1. chlorinated monoclinic HfO2(-111), with 2.3 terminal Cl and 6.9 bridging Cl per nm², surface O atom (bonded to 4 Hf; 3.1 Å below the surface's top heavy atom; one of 3 alike): PBEsol ΔSCF on r2SCAN+rVV10 geometries (remark: its lab check passed, but had no case like this) core-level O 1s binding energy (from the vacuum level, calibrated to one measured line) 537.05 eV, core-level O 1s binding-energy shift (relative to the substrate's own line) -0.01 eV